DFT results

Compound, Symmetry, Case, Method, Surface energy γ [J m⁻²]
Ca6HfO8(210), "Fm-3m, No. 225", -, r2SCAN+rVV10, 1.49
NaAg5, P6/mmm, (30-31) surface, r²SCAN, 0.77
LiAg15Ga16Se24S8(110), "P1, No. 1", -, r²SCAN, 0.41
SnSb2Te3(01-16), "P3m1, No. 156", -, r2SCAN+rVV10, 0.40
AgIrTe4(100), "P2/m, No. 10", -, r2SCAN+rVV10, 0.46
La2Al17, R-3m, (11-20) surface, r²SCAN, 0.95
CaPd4Sn2(210), "P42/mnm, No. 136", -, r²SCAN, 1.03
Bi5Ru2O12(11-2), "C2/m, No. 12", -, r²SCAN, 0.45
Dy4Te3S4, C2/m, (131) surface, r²SCAN, 0.53
rhombohedral BaTiO3(10-10), -, -, r²SCAN, 1.00
anti-rutile Ti2N(110), -, -, GGA-PBEsol, 2.61
Al2MoO6(110), "P42/mnm, No. 136", -, r2SCAN+rVV10, 1.04
MgB9N, R-3m, (20-25) surface, r²SCAN, 3.10
chalcopyrite MgSnP2(103), -, -, r2SCAN+rVV10, 0.97
LaRh3Ga2(30-31), "P6/mmm, No. 191", -, r²SCAN, 1.62
Rh2HfIn(213), "I4/mmm, No. 139", -, r²SCAN, 1.90